La5B2O2N4 (space group C2/m); r2SCAN meta-GGA; boron electric field gradient (V_zz) 1.73 ×10²¹ V/m²; EFG asymmetry (B) 0.27; B NQCC (absolute value) 1.69 MHz; highest-frequency B NQR line 0.858 MHz; oxygen electric field gradient (V_zz) -1.02 ×10²¹ V/m²; EFG asymmetry (O) 0.61
Li2Al2CrSbO8 (space group Cm); r²SCAN+U; chromium electric field gradient (V_zz) -5.10 ×10²¹ V/m²; EFG asymmetry (Cr) 0.22; Cr NQCC (absolute value) 18.5 MHz; highest-frequency Cr NQR line 9.32 MHz
Ba4Pt3Zn (space group Pmm2); r2SCAN meta-GGA; zinc electric field gradient (V_zz) 6.94 ×10²¹ V/m²; EFG asymmetry (Zn) 0.50; Zn NQCC (absolute value) 20.5 MHz; highest-frequency Zn NQR line 5.88 MHz
strontium mercury oxide SrHgO2 (space group R-3m); r2SCAN meta-GGA; strontium electric field gradient (V_zz) 5.65 ×10²¹ V/m²; EFG asymmetry (Sr) 0.00; Sr NQCC (absolute value) 41.7 MHz; highest-frequency Sr NQR line 6.94 MHz; oxygen electric field gradient (V_zz) 13.4 ×10²¹ V/m²; EFG asymmetry (O) 0.00
intermetallic AgZn3Ga3 (space group P6_3/m); r2SCAN meta-GGA; silver electric field gradient (V_zz) -0.89 ×10²¹ V/m²; EFG asymmetry (Ag) 0.00; zinc electric field gradient (V_zz) 3.64 ×10²¹ V/m²; EFG asymmetry (Zn) 0.17; Zn NQCC (absolute value) 10.7 MHz; highest-frequency Zn NQR line 3.20 MHz
lanthanum magnesium vanadium oxide La2MgVO6 (space group P2_1/c); r²SCAN+U; lanthanum electric field gradient (V_zz) -9.51 ×10²¹ V/m²; EFG asymmetry (La) 0.72; La NQCC (absolute value) 47.4 MHz; highest-frequency La NQR line 9.59 MHz; magnesium electric field gradient (V_zz) 0.32 ×10²¹ V/m²; EFG asymmetry (Mg) 0.58
C11H13N5O4S (space group P-1); r²SCAN+rVV10; sulfur electric field gradient (V_zz) 6.79 ×10²¹ V/m²; EFG asymmetry (S) 0.52; S NQCC (absolute value) 11.4 MHz; highest-frequency S NQR line 5.95 MHz
sodium lithium copper oxide Na2LiCuO2 (space group P4_2/mnm); r2SCAN meta-GGA; oxygen electric field gradient (V_zz) 4.59 ×10²¹ V/m²; EFG asymmetry (O) 0.21; O NQCC (absolute value) 2.84 MHz; highest-frequency O NQR line 0.845 MHz